Computed values

## amorphous In-Ga mixed oxide with a molar In-to-Ga ratio of 2:1, O atom (bonded to 4 In; 3.29 Å from the defect) at an O vacancy holding two H (charge +2; as one H on metal and a hydroxyl; the missing O was bonded to 4 In; nearest metals In at 2.1 Å, In at 2.2 Å, In at 2.3 Å, In at 2.6 Å and In at 3.6 Å)
DFT (r2SCAN) results
remark: such values missed their lab check; a learned potential made the glass
C_Q(¹⁷O): -2.17 MHz
electric-field-gradient (EFG) asymmetry η: 0.40

## the reaction Ta(CH3CH(CH2)CH3)F4* → TaF4* + CH3CH(CH2)CH3* on Al-terminated Al3Ta(110)
RPBE//rev-vdW-DF2 results
remark: this method puts whole depositions too far uphill
energy of reaction with all species adsorbed separately: -0.37 eV

## α-quartz O2Si, N(O)-Sn(Si) complex, charge 0, spin 1/2, about C1 symmetry, nucleus: Si with 3 O at 1.60 to 1.62 Å and 1 N at 1.71 Å, 1.71 Å from the atom with the most spin
r2SCAN on HSE06 geometries results
spin density integrated over the atom's Voronoi cell: 0.004 electrons

## amorphous indium gallium zinc oxide with an atomic ratio of In:Ga:Zn = 1:2:1, O atom (bonded to 2 In and 1 Ga; 2.70 Å from the defect) at interstitial H (charge -1; as a hydroxyl; nearest metals Ga at 2.5 Å, Ga at 2.6 Å, Ga at 2.6 Å, Ga at 2.6 Å and In at 2.6 Å)
DFT (r2SCAN) results
remark: not checked against measurements; a learned potential made the glass; metals trap two of the electrons, and in HSE06 such forms are almost never as stable as charge +1; without the cell's charged background, about 0.2 eV higher per unit of positive charge; with the core hole its sign may differ
O 1s BE shift (initial state only) vs. mean O BE of the defect-free film: -0.46 eV
O 1s BE shift (initial state only, same atom, defective minus pristine): -0.21 eV

## gas-phase dissociation SnMeF3 → SnF3 + CH3
r2SCAN-D4//ωB97X-D3(BJ) results
remark: not checked against measurements
BDE(0 K): 2.75 eV

## gas-phase reaction HN(CH3)2 + Si(CH3)(OSiH3)3 → CH4 + Si(OSiH3)3(N(CH3)2), second reactant: a molecular model of a methyl; surface modeled: a low-k organosilicate
ωB97X-D3(BJ) results
d(H–C) of the new bond in the first product: 1.10 Å
Mayer bond order (MBO) of the newly formed H–C bond in the first product: 1.00
Si–N internuclear separation for the new bond in the second-listed product: 1.69 Å
Mayer's bond order for the new silicon-nitrogen bond in the second-listed product: 1.21
q_Hirshfeld(Si) at the reaction site in the second product: 0.57 e

## anosovite-type N5Ta3, C(Ta), 8f site, CN = 6 (N), mean bond length 2.09 Å, with elemental-phase reservoirs
hybrid DFT (HSE06) results
remark: a hybrid suits this metal reservoir poorly; not checked against measurements
formation energy ΔEf with the Fermi level at the center of the bandgap: 6.62 eV
energetically most favorable charge state, Fermi level halfway between VBM and CBM: -1 e
formation energy at the VBM for charge state +3: 3.72 eV
formation energy at the VBM for charge state -1: 7.76 eV

## the aqueous cleavage of the Si-N bond of Si(NHSiH3)(OH)2-NHSiH3 (a cluster model of silicon nitride) by water, 3 further explicit waters, in pure water, an alternative to the lowest path found, associative path
LC-ωPBE-D3(BJ)/SMD//B3LYP-D4 results
remark: this method missed its lab check; ωB97M-V's Si-N barriers are far below those from measured etch rates
maximum Gibbs energy rise from the reactants or any minimum to a later transition state at 25 °C: 96.4 kJ/mol

## AlMe2Cl adsorbed on hydroxylated α-Al2O3(0001), with 15.3 bridging OH per nm², undissociated, 0.73 molecules/nm²
RPA@PBEsol//r2SCAN+rVV10 results
remark: not checked against measurements; counts from the monomer, though the vapour can be largely dimers
Ead (negative values indicate attraction to the surface): -1.66 eV

## low-density non-crystalline InGaZnO4 (mass density 5.24 g/cm³), O atom (bonded to 1 In, 2 Ga and 1 Zn; 3.61 Å from the defect) at interstitial H (charge +1; as a hydroxyl; nearest metals Zn at 2.5 Å, In at 2.7 Å, Ga at 3.2 Å, Ga at 3.4 Å and Zn at 3.5 Å)
DFT (r2SCAN) results
remark: not checked against measurements; a learned potential made the glass; without the cell's charged background, about 0.2 eV higher per unit of positive charge; with the core hole its sign may differ
O 1s BE shift (initial state only) vs. mean O BE of the defect-free film: 0.97 eV
O 1s BE shift (initial state only, same atom, defective minus pristine): 0.10 eV

## Co-doped orthorhombic Pbcn HfO2 with 3.12% of cation sites doped and charge-compensating O vacancies on 1.56% of O sites, 0 GPa, Hf31CoO63 quasirandom supercell, single configuration
DFT-PBEsol results
remark: not checked against measurements
smallest of the three pseudocubic lattice parameters: 4.905 Å
intermediate pseudocubic lattice constant: 5.199 Å
longest pseudocubic lattice parameter: 5.705 Å

## Cu substituting for Si at the (114)[1-10] symmetric tilt grain boundary in C11b WSi2, one solute atom per 0.82 nm²
RPBE results
remark: not checked against measurements
Rice-Wang embrittlement energy per solute atom, signed negative for embrittlers and positive for cohesion enhancers, solute not redistributed after cleavage: 0.66 eV

## the reaction CH3Cl* → CH3* + Cl* on Mo/N-terminated β-Mo2N(001)
r2SCAN+rVV10//rev-vdW-DF2 results
remark: the same calculation in rev-vdW-DF2 missed its lab check; may include the slab's own magnetism
activation barrier relative to the adsorbed reactant: 0.29 eV
apparent activation barrier, referenced to the gas-phase reactant: -0.56 eV

## dissociative electron capture by gaseous InCl(OH2) to give In(OH2) + Cl⁻
B2GP-PLYP-D3(BJ)//ωB97X-D3(BJ) results
remark: not checked against measurements
thermochemical onset at 0 K: 1.12 eV

## free pair of neutral bromine and indium atoms, lowest state found, referenced to the free atoms
scalar-relativistic ωB97M-V results
remark: not checked against measurements
potential energy of interaction with the atoms 0.7 Å apart: 850.0 eV
potential energy of interaction with the atoms 0.8 Å apart: 520.8 eV
potential energy of interaction with the atoms 0.9 Å apart: 318.1 eV
potential energy of interaction with the atoms 1 Å apart: 197.4 eV
potential energy of interaction with the atoms 1.1 Å apart: 125.5 eV
potential energy of interaction with the atoms 1.2 Å apart: 81.45 eV

## Br-atom loss on electron ionization of gaseous POBr2 (products: POBr⁺ + Br + 2 e⁻)
CCSD(T)//ωB97X-D3(BJ) results
remark: not checked against measurements
thermochemical onset at 0 K: 11.65 eV

## baddeleyite-type HfO2, W(Hf), charge -2, spin 1, about C1 symmetry, nucleus: Hf with 7 O at 2.04 to 2.32 Å, 2.87 Å from the atom with the most spin
hybrid DFT (HSE06) results
remark: hardly checked against measurements for such a metal; this charge is never the stable one; the isotropic part lacks core polarization
smallest-magnitude principal value of the ¹⁷⁷Hf hyperfine tensor: -17.7 MHz
¹⁷⁷Hf principal hyperfine coupling constant (middle by magnitude): -18.5 MHz
largest-magnitude principal value of the ¹⁷⁷Hf hyperfine tensor: -21.5 MHz

## AlN(0001), with OH on three in four of the top Al atoms and H2O on the rest, band of the bend of OH bonded to Al (mixed with the torsion of OH2 bonded to Al; the higher in wavenumber of 2 such; 5 modes per cell), 1.0 nm² cell
DFT-PBEsol results
remark: not checked against measurements; the slab has an unscreened polarization field; rough, from few k-points
IIR per cell (in-plane, x + y): 690 km/mol

## HfF4(100), reaction HfH3* + F* → Hf vacancy + HfH3F(g) at a top Hf atom (originally bonded to 6 F), 1.52 nm² cell
HSE06-D3(BJ)//r2SCAN+rVV10 results
remark: not checked against measurements
desorption energy (E_des) of the etch product: 3.62 eV

## bare RuAl(110), N atom (in C6H15NSi; bonded to 2 C and Si) of reacted SiH3(NiPr2) (split into C6H15NSi (on Al and Ru) and 2 × H (on Ru)), coverage 1.00 per nm²
r2SCAN ΔSCF on r2SCAN+rVV10 geometries results
remark: not checked against measurements; other products may be lower
N 1s core-level shift (CLS) referenced to N coordinated by 2 C and Si in gas-phase SiH3(NiPr2), aligned to the vacuum level by adding the adsorbate-free surface's work function: -0.65 eV
initial-state part of the N 1s shift (relative to N bonded to 2 C and Si in gaseous SiH3(NiPr2), after adding the adsorbate-free surface's work function): 1.82 eV
final-state (screening) part of the N 1s shift (relative to N bonded to 2 C and Si in gaseous SiH3(NiPr2), after adding the adsorbate-free surface's work function): -2.47 eV

## a-HfF4, reaction Hf(C2H5)3* + F* → Hf vacancy + HfF(C2H5)3(g) at a top Hf atom (originally bonded to 6 F), cell area 1.39 nm²
ωB97M-V//r2SCAN+rVV10 results
remark: not checked against measurements; one site of one small amorphous model
desorption energy (E_des) of the etch product: 2.91 eV

## 4L WSe2 (AbA BaB AcA CaC), stacking notation starts at the bottom, capitals mark anions
r2SCAN+rVV10 results
vdW gap d_vdW between layers 1 and 2 from the bottom (atomic plane to atomic plane): 3.259 Å
vdW gap d_vdW between layers 2 and 3 from the bottom (atomic plane to atomic plane): 3.268 Å
vdW gap d_vdW between layers 3 and 4 from the bottom (atomic plane to atomic plane): 3.259 Å

## amorphous In-Ga-Zn oxide (In:Ga:Zn = 4:1:1), O atom (bonded to 3 In and 1 Zn; 2.53 Å from the defect) at an O vacancy (charge +2; the missing O was bonded to 3 In and 1 Zn; nearest metals Zn at 2.1 Å, In at 2.4 Å, In at 2.7 Å, In at 2.8 Å and Ga at 3.2 Å)
LAK on r2SCAN geometries results
remark: such values missed their lab check; a learned potential made the glass; includes a lasting rearrangement of the glass
C_Q(¹⁷O): 1.08 MHz

## slab model of the tetragonal ZrO2 (101) surface (P42/nmc, free-standing, 3 cation layers), top and bottom surfaces each with 4 H2O added per 45 Å², Miller indices of the 3.6 × 3.6 × 5.2 Å cell
r2SCAN+rVV10 results
remark: not checked against measurements
average cation Bader charge in cation layer 1 from the surface (averaged over both surfaces): 2.69 e
average cation Bader charge in cation layer 2 from the surface (averaged over both surfaces): 2.69 e